Simulation summary

Zn2Ca3Sr (space group #99) by GGA-PBEsol -> cell volume per atom 30.5 A^3/atom
GaBa (space group #139), (100)-oriented surface, 11.0-Å-thick slab by r²SCAN (remark: doubtful) -> D(E) averaged from about 0.2 eV below to about 0.2 eV above EF 0.927 states/eV per atom
MgCuP (space group P63/mmc) by WC+SOC -> D(E) averaged from about 0.4 eV below to about 0.4 eV above EF 0.122 states/eV per atom
Ga2SbS4 (space group #87), (100)-oriented surface, 3.6-Å-thick slab by GGA-PBEsol -> vacuum work function 5.82 eV
4H-Ag (space group #194) by LAK -> D(E) averaged from about 0.4 eV below to about 0.4 eV above EF 0.272 states/eV per atom
AlGa2Ni (space group #63) by PBEsol+DMFT -> calculated VBM–CBM gap 0.00 eV
Ga3Ir2La2 (space group #12) by r²SCAN -> ΔHf -0.79 eV/atom
ScIn3Cr2O12 (space group Amm2) by r²SCAN -> electron effective mass 1.38 m_e
PtRhCa6 (space group #163), neutral Pt-on-Rh antisite defect, supercell of 32 atoms by GGA-PBEsol -> D(E) averaged from about 0.4 eV below to about 0.4 eV above EF 0.564 states/eV per atom
CaPdZn11 (space group P-1), neutral Zn vacancy (site 6 of 7), 26-atom cell by r²SCAN -> mean outward relaxation of the nearest neighbours around the defect -0.011 Å, max. displacement of host atoms 0.097 Å
Pt4Sc2YLa (space group #123) by r²SCAN -> unit cell dimension a 3.423 Å, cell parameter along the c axis 6.908 Å, density ρ 11.27 g/cc, ⟨dNN⟩ 2.914 Å, average bond length from Y to its 14 closest atoms 3.248 Å, average bond length from La to its 14 closest atoms 3.248 Å
Al6Cu3Ni2Co (space group #65), Fe atom occupying a Ni lattice site, 1-in-4 replacement by GGA-PBEsol -> substitution energy 0.57 eV